Simulation summary

According to MACE-MPA-0 (machine-learned potential), a neutral copper-on-palladium antisite defect (CuPd) (site 1 of 3) in Pd3CuO6 [R3, no. 146] (40-site supercell, all Δμ = 0 relative to the elemental phases) has an E_form of -0.31 eV. At the MACE-MPA-0 (machine-learned potential) level, an iron dopant on a titanium site (FeTi) (site 1 of 2) in Hf2ZrTi2S10 [P3m1, no. 156] (substitution level 1/6) (remark: doubtful: it includes the strain energy of another functional's geometry) shows a substitution energy of 3.84 eV.